1. the reaction BC* → B* + C* on Al-terminated Al3Ta(110): rev-vdW-DF2 (remark: not checked against measurements) reaction energy with each species adsorbed separately 1.61 eV
2. cubic Mo (Im-3m), Mo-site Y impurity at the screw dislocation (b = 1/2⟨111⟩), b = 1/2⟨111⟩, line direction ⟨111⟩, defect spacing of 8.1 Å along the line: PBEsol nearest-neighbor distance of Y at the dislocation core 2.75 angstrom, Löwdin charge on Y at the dislocation core -0.44 e, distance r from the core center, most stable site 1.5 angstrom, ΔV/V (Voronoi) of its most favorable site in the clean core 3.3 %
3. the reaction MoOCl4* + Si* → MoOCl3* + SiCl* on Si-terminated Mo5Si3(110): harmonic transition-state theory on RPBE//rev-vdW-DF2 base-10 logarithm of the per-site forward rate constant in s⁻¹ at 200 °C and unit coverages 5.6, base-10 logarithm of the per-site forward rate constant in s⁻¹ at 300 °C and unit coverages 7.0, base-10 logarithm of the per-site forward rate constant in s⁻¹ at 400 °C and unit coverages 8.0
4. the gas-phase ion-pair formation e⁻ + HfPhCl3 → HfPhCl2⁺ (rearranged) + Cl⁻ + e⁻: r2SCAN-D4//ωB97X-D3(BJ) (remark: not checked against measurements) 0 K thermochemical threshold energy 8.42 eV
5. abstraction SiHCl₃(g) + SiCl₃(g) → SiHCl₂(g) + SiCl₄(g): r2SCAN-D4//ωB97X-D3(BJ) Δ_rH(298 K) 6.6 kJ mol⁻¹
6. w-AlN with 8.33% La on the cation sublattice, ordered as complete columns parallel to c, no external stress, supercell composition Al₄₄La₄N₄₈: r2SCAN (remark: the same calculation in r2SCAN+rVV10 missed its lab check) electromechanical coupling coefficient k_t² 2.7 %
7. electron-induced cleavage of a free BCl₂(OH) molecule into neutral BCl₂, the OH⁺ fragment ion and 2 outgoing electrons: r2SCAN-D4//ωB97X-D3(BJ) (remark: not checked against measurements) 0 K thermochemical threshold energy 19.02 eV
8. gaseous FeO, name: iron monoxide: ωB97M-V//ωB97X-D3(BJ) (remark: spin-contaminated) energy change of the anion on relaxation from the neutral geometry -0.03 eV
9. gas-phase dissociative electron attachment e⁻ + GeHMeCl → GeHMe⁻ + Cl: ωB97M-V//ωB97X-D3(BJ) (remark: not checked against measurements) 0 K thermochemical threshold energy 2.36 eV
10. amorphous indium zinc oxide with an atomic In:Zn ratio of 1:1, Zn atom (bonded to 4 O; 2.60 Å from the defect) at interstitial H (charge -1; as a hydroxyl; nearest metals In at 2.6 Å, Zn at 2.6 Å, In at 2.6 Å, Zn at 2.7 Å and In at 2.9 Å): r2SCAN (remark: such values missed their lab check; a learned potential made the glass; it may ionize in a larger cell; metals trap two of the electrons, and in HSE06 such forms are almost never as stable as charge +1) ⁶⁷Zn quadrupolar coupling constant C_Q 14.4 MHz, electric-field-gradient (EFG) asymmetry η 0.51
11. a-SiO₂ (4.1 OH/nm²), reaction O-H* + MoOCl4 → O-MoCl4(OH)*, lateral cell area: 1.45 nm²: optB88-vdW//r2SCAN+rVV10 (remark: not checked against measurements; one patch of a glass that a learned potential made; the product is barely a minimum; the slab has a lower form) E(adsorbed products) − E(separated reactants) -0.20 eV
12. aqueous cleavage of the Si-O bond of SiH3-OSiH3 (a cluster model of hydrogen silsesquioxane) by water (helped by H3PO4), 3 additional explicit water molecules, 1 M etchant, direct pathway without adduct formation: ωB97M-V/SMD//B3LYP-D4 (remark: this method missed its lab check) gas-phase electronic component of the free-energy barrier at 25 °C 42.2 kJ mol⁻¹, contribution of implicit solvation to the free energy of activation at 25 °C -16.2 kJ mol⁻¹, ZPE correction to the activation free energy at 25 °C 0.0 kJ mol⁻¹, thermal enthalpy contribution to the Gibbs free energy of activation at 25 °C -0.9 kJ mol⁻¹, −TΔS contribution to ΔG‡ at 25 °C 51.9 kJ mol⁻¹
13. bare NiAl(110), C atom (in CO; bonded to O, and to Ni of the surface) of reacted CO2 (split into O (on Al and Ni) and CO (on Ni)), coverage 1.08 per nm²: RPBE ΔSCF on r2SCAN+rVV10 geometries (remark: its lab check passed, but had no case like this; other products may be lower) C 1s binding energy (referenced to the Fermi level, calibrated to one measured line) 286.00 eV
14. rhombohedral perovskite LaAlO₃, Ge-for-Al substitution (GeAl), charge-state-specific ground-state geometry: HSE06 (remark: rough, as the host's stress is far from linear; not checked against measurements) ΔE^f (q = +1, E_F = E_v, hydrostatic, ΔV/V_0 = -1.5%) 32 meV, ΔE^f (q = +1, E_F = E_v, hydrostatic, ΔV/V_0 = +1.5%) -30 meV, formation energy at -2% (001) biaxial strain relative to the unstrained crystal, charge state +1, Fermi level at the valence band maximum 96 meV, formation energy at +2% (001) biaxial strain relative to the unstrained crystal, charge state +1, Fermi level at the valence band maximum 20 meV, strain-induced shift in formation energy for charge state q = +1 with E_F at the valence band maximum, uniaxial stress along [100], ε = -1% 84 meV, strain-induced shift in formation energy for charge state q = +1 with E_F at the valence band maximum, uniaxial stress along [100], ε = +1% 24 meV
15. tetragonal BaCu₂As₂ (I4/mmm), after r2SCAN structural relaxation: r2SCAN + SOC ballistic conductance per unit area across the (001) plane 0.355 ×10¹⁵ S/m², ballistic conductance per unit area across the (100) plane 0.545 ×10¹⁵ S/m², ballistic conductance per unit area across the (110) plane 0.530 ×10¹⁵ S/m², ballistic conductance per unit area across the (101) plane 0.528 ×10¹⁵ S/m², ballistic conductance per unit area across the (111) plane 0.527 ×10¹⁵ S/m²
16. a-InGaZnO₄ (cooling rate 270 K/ps), O atom (bonded to 2 In and 1 Zn; 2.80 Å from the defect) at an O vacancy (charge +2; the missing O was bonded to 3 In; nearest metals In at 2.3 Å, In at 2.5 Å, In at 2.7 Å, In at 3.2 Å and Ga at 3.5 Å): r2SCAN (remark: not checked against measurements; a learned potential made the glass; without the cell's charged background, about 0.2 eV higher per unit of positive charge; with the core hole its sign may differ) initial-state chemical shift of the O 1s binding energy from its mean in the defect-free film -0.78 eV, initial-state O 1s core-level binding energy shift relative to the same atom in the defect-free structure -0.11 eV
17. rutile TiO2, (110) film at -1% biaxial strain, space group Imma, the ideal rutile cell's axes a ≤ b: PBEsol on r2SCAN+rVV10 geometries (remark: this method missed its lab check) optical dielectric constant ε_opt (E ∥ a) 7.28, b-axis optical permittivity 7.28, c-axis electronic dielectric constant 8.70
18. non-crystalline In–Ga–Zn oxide with [In]:[Ga]:[Zn] = 1:4:1, O atom (bonded to 2 Ga and 1 Zn at 1.85 to 1.94 Å), quenched structure 2, no defects: r2SCAN (remark: such values missed their lab check; a learned potential made the glass) oxygen-17 quadrupolar coupling C_Q 4.22 MHz, electric-field-gradient (EFG) asymmetry η 0.50
19. near-interface Si dangling bond backed by three N, Si₃N₄ on the polar faces of GaN, 1.0 Å into the amorphous Si3N4 from interface 2, the N face, (000-1), of GaN against Si3N4, total charge 0, reaction: Si-H → bare Si + H on a nearby anion: HSE06 + transition-state theory with a kT/h prefactor (remark: one path at one site in one model; the bonds that change differ from those named; not checked against measurements) order of magnitude, log10(k/s⁻¹), of the forward rate with zero-point vibrational energy correction at 125 °C -10.4, order of magnitude, log10(k/s⁻¹), of the forward rate with zero-point vibrational energy correction at 400 °C -0.7, log10 of the reverse-reaction rate per second with zero-point vibrational energy correction, 125 °C 6.2, log10 of the reverse-reaction rate per second with zero-point vibrational energy correction, 400 °C 9.2
20. free pair of neutral sulfur and indium atoms, zero of energy at infinitely separated atoms, lowest electronic state obtained: scalar-relativistic Hartree-Fock (remark: not checked against measurements) potential energy of interaction with the atoms 0.25 Å apart 8343.8 eV, potential energy of interaction with the atoms 0.3 Å apart 5571.7 eV, potential energy of interaction with the atoms 0.35 Å apart 3847.3 eV, potential energy of interaction with the atoms 0.4 Å apart 2696.2 eV, potential energy of interaction with the atoms 0.5 Å apart 1442.9 eV, potential energy of interaction with the atoms 0.6 Å apart 849.7 eV
21. Sn-doped Pd(100) (one substitutional dopant, site 3.9 Å below the surface): BEEF-vdW on rescaled rev-vdW-DF2 geometries (remark: the same calculation in rev-vdW-DF2 missed its lab check on pure metals) ΔE_sub for host + α-Sn(s) → Sn-substituted host + Pd(s) -2.25 eV
22. Al–Ti co-doped polar o-phase HfO₂ (Pca2_1) with Al on 6.25% and Ti on 3.12% of cation sites, compensated by vacancies on 1.56% of O sites, 0 GPa, one Hf₂₉Al₂TiO₆₃ quasirandom supercell, spatially uniform +P to −P switching, tetragonal pathway: PBEsol (remark: the same calculation in r2SCAN+rVV10 missed its lab check; the tetragonal structure is distorted; real films switch at far lower fields) intrinsic coercive field from the maximum slope of the switching path, forward 14.0 MV/cm, E_c,int from the path's maximum slope, backward direction 11.4 MV/cm
23. H-precovered GaN(0001), reaction H* + H* → H2(g) (recombinative desorption) at two neighbouring top atoms (Sc-H and Ga-H), θ(H) = 3/4, in-plane cell area 1.05 nm²: r2SCAN+rVV10 transition-state interatomic distance of the H–H bond made in the reaction 1.05 angstrom, R(Sc-H) in the transition-state geometry, bond broken 1.96 angstrom, R(Ga-H) in the transition-state geometry, bond broken 1.95 angstrom, lower limit of the transition-state imaginary frequency 713 1/cm
24. MoN (Pnma), Si on Mo's site: r2SCAN (remark: not checked against measurements; the perfect host can distort, which makes this less sure; may not be converged with the cell's size) Si impurity formation energy, referenced to bulk Si and bulk Mo 1.91 eV
25. gas-phase reaction InI3 → InI2 + I: ωB97M(2)//PBE0-D3(BJ) (remark: not checked against measurements) reaction enthalpy for bond cleavage at 298 K 253.2 kJ mol⁻¹
26. gas-phase oxidative addition Ru(chd)(CO)2 + HCl → RuH(chd)Cl(CO)2, chd: 1,3-cyclohexadiene: ωB97X-D3(BJ) (remark: the path may end in a higher isomer of the product) interatomic distance of the former Cl–H bond in the product 3.95 angstrom, Mayer bond order (MBO) of the cleaved Cl–H bond in the product 0.03, length of the newly formed Ru–Cl bond in the product 2.45 angstrom, Mayer's bond order for the new ruthenium-chlorine bond in the reaction product 0.80, length of the newly formed Ru–H bond in the product 1.59 angstrom, Mayer's bond order for the new ruthenium-hydrogen bond in the reaction product 0.79
27. orthorhombic CaAuAl (Pnma), geometry optimized at the r²SCAN level, axis convention b < a < c: PBEsol average carrier speed at the Fermi level 6.19 ×10⁵ m/s
28. step in which adsorbed CH₃C(C)CC(CH₂)CH₂ and adsorbed O react to give adsorbed CH₃C(C)CC(CH)CH₂ and adsorbed OH on Ru(10-15): RPBE//rev-vdW-DF2 ΔE‡ from the separately adsorbed reactants 1.72 eV
29. a-HfO₂ (6.7 OH/nm²), reaction [C6H6N]* + Hf(MeCp)2Me(OMe) → Me* + [C6H6N]Hf(MeCp)2(OMe) (Hf(MeCp)2Me(OMe) = methoxo(methyl)bis(methylcyclopentadienyl)hafnium) at a full inhibitor layer of aniline (bound by aniline + OH* → C6H6N* + H2O; 4.2 per nm²), supercell area 1.19 nm², p_gas = 10 Pa: transition-state theory on rev-vdW-DF2//r2SCAN+rVV10 (remark: not checked against measurements; a higher saddle may lie on the way; from a constrained structure, not a true saddle; one patch of a glass that a learned potential made; with estimated vibrations) log10(net TOF / s⁻¹) at 150 °C, without competing reactions -28.7, log10(net TOF / s⁻¹) at 250 °C, without competing reactions -24.0, log10(net TOF / s⁻¹) at 350 °C, without competing reactions -20.8
30. AlH₂I adsorbed on the Al/Co-terminated CoAl(110) surface: r2SCAN+rVV10//rev-vdW-DF2 (remark: the same calculation in rev-vdW-DF2 missed its lab check on binding energies; some starts fell apart, so it may be short-lived; the slab's lower magnetic state isn't used) G_ads (harmonic), 10 Pa, 200 °C -2.90 eV, G_ads (harmonic), 10 Pa, 300 °C -2.66 eV, G_ads (harmonic), 10 Pa, 400 °C -2.41 eV
31. free pair of neutral lithium and argon atoms, zero of energy at infinitely separated atoms, lowest electronic state obtained: scalar-relativistic ωB97M-V (remark: not checked against measurements) potential energy of interaction with the atoms 2 Å apart 0.603 eV, potential energy of interaction with the atoms 2.2 Å apart 0.363 eV, potential energy of interaction with the atoms 2.4 Å apart 0.250 eV, potential energy of interaction with the atoms 2.6 Å apart 0.184 eV, potential energy of interaction with the atoms 2.8 Å apart 0.139 eV, potential energy of interaction with the atoms 3 Å apart 0.105 eV
32. Si(111), with one F on each top Si atom, etch step (*Si)3Si• + NF3(g) → (*Si)3SiF + NF2(g) (the dangling bond taking F from NF3), 1.15 nm² cell: transition-state theory on HSE06-D3(BJ)//r2SCAN+rVV10 with a CCSD(T) cluster correction (remark: this method missed its lab check on barriers; semilocal DFT tends to lower or remove radicals' barriers) log10 of the rate of passing over the activation barrier in s⁻¹ per available site, gas reactant at 1 Torr, 25 °C -2.5, log10 of the rate of passing over the activation barrier in s⁻¹ per available site, gas reactant at 1 Torr, 250 °C -0.2, log10 of the rate of passing over the activation barrier in s⁻¹ per available site, gas reactant at 1 Torr, 600 °C 1.3, common logarithm of the elementary-step rate constant in s⁻¹ at 25 °C, referenced to the adsorbed state 6.4